Computed values

According to transition-state theory on r²SCAN+rVV10 (no better than guessing on published processes), the initial uptake of HfCl4 after the inhibitor pyridine (100 Pa; a full layer wherever it stays) on clean Cu(111) vs. amorphous Ta2O5 with 4.7 OH/nm² (under 10 Pa of precursor) (remark: this method missed its lab check on sticking probabilities; first steps on ideal surfaces, not a film's selectivity; one patch of a glass that a learned potential made; the limits are for a further step that takes 1 s or no time; the slab has a lower form; this approach missed its lab check on selectivity; uptake on Cu(111) is rough; uptake on Ta2O5 may be too high) has a lower limit of log10 of the uptake rate on Cu(111) over that on Ta2O5 (150 °C) of -20.7, a lower limit of log10 of the uptake rate on Cu(111) over that on Ta2O5 (250 °C) of -19.8, a lower limit of log10 of the uptake rate on Cu(111) over that on Ta2O5 (350 °C) of -7.2, a upper limit of log10 of the uptake rate on Cu(111) over that on Ta2O5 (150 °C) of -10.7, a upper limit of log10 of the uptake rate on Cu(111) over that on Ta2O5 (250 °C) of -9.4 and a upper limit of log10 of the uptake rate on Cu(111) over that on Ta2O5 (350 °C) of 0.0.